At the SevenNet-0 (machine-learned potential) level, NaO₂Cl in Cmcm (remark: doubtful: it relaxed to a cell whose proportions differ from the given one's by over 8%; without LO-TO splitting) shows a highest phonon wavenumber at q = 0 (without LO–TO splitting) of 780 cm⁻¹.
According to PET-OMat-S (machine-learned potential), CoNiCu3Al5 in Cm (remark: without LO-TO splitting) has a highest phonon wavenumber at q = 0 (without LO–TO splitting) of 386 cm⁻¹.
At the PET-OMat-S (machine-learned potential) level, Nb₂CoNi₃ in Cmmm (remark: without LO-TO splitting) shows a highest phonon wavenumber at q = 0 (without LO–TO splitting) of 242 cm⁻¹.
According to Hartree-Fock, CsHF2 in P63/mmc (remark: without LO-TO splitting) has a highest phonon wavenumber at q = 0 (without LO–TO splitting) of 1414 cm⁻¹.
At the GGA-PBEsol level, CsMgIrCl₆ in P312 (remark: without LO-TO splitting) shows a highest phonon wavenumber at q = 0 (without LO–TO splitting) of 330 cm⁻¹.
At the PET-MAD-S 1.6 (machine-learned potential) level, In2Ga2Al3As7 in R3m (remark: without LO-TO splitting) shows a highest phonon wavenumber at q = 0 (without LO–TO splitting) of 379 cm⁻¹.
According to GGA-PBEsol, HfTiNi₂Si₂ in R3m (remark: without LO-TO splitting) has a highest phonon wavenumber at q = 0 (without LO–TO splitting) of 357 cm⁻¹.
According to GGA-PBEsol, PbGeAs₂ in P4̄m2 (remark: without LO-TO splitting) has a highest phonon wavenumber at q = 0 (without LO–TO splitting) of 227 cm⁻¹.